Calculated properties

With r2SCAN+rVV10, we obtain for triclinic Bi2CoTe5 in P1, no. 1 an E_f of -0.20 eV atom⁻¹. With r2SCAN+rVV10, we obtain for monoclinic TiVO4(NO3) in P21/m, no. 11 an E_f of -1.94 eV atom⁻¹. Calculations on rhombohedral TiCo3B2 in R-3m, no. 166 with DFT (r2SCAN) yield an E_f of -0.43 eV atom⁻¹. With DFT (r2SCAN), we obtain for Pb4Zr3TiO12 in I4mm an E_f of -2.65 eV atom⁻¹. With r2SCAN+rVV10, we obtain for triclinic Au3SeF in P-1, no. 2 an E_f of -0.42 eV atom⁻¹. With DFT (r2SCAN), we obtain for monoclinic LaRuSiO5 in C2/c, no. 15 an E_f of -2.64 eV atom⁻¹. With r2SCAN+U, we obtain for triclinic Ag2Fe2ZrO5 in P1, no. 1 an E_f of -1.91 eV atom⁻¹. With DFT (r2SCAN), we obtain for rhombohedral Ta5AuC4 in R-3m, no. 166 an E_f of -0.61 eV atom⁻¹. Calculations on Ta2MoN in P4/nmm with DFT (r2SCAN) yield an E_f of -0.58 eV atom⁻¹. With DFT (r2SCAN), we obtain for tetragonal Be4BP in I-4, no. 82 an E_f of 0.50 eV atom⁻¹. Calculations on monoclinic La2Co4Cu5Ag in C2/m, no. 12 with DFT (r2SCAN) yield an E_f of -0.05 eV atom⁻¹. Calculations on tetragonal BaPt2Al2 in I4/mmm, no. 139 with DFT (r2SCAN) yield an E_f of -1.00 eV atom⁻¹.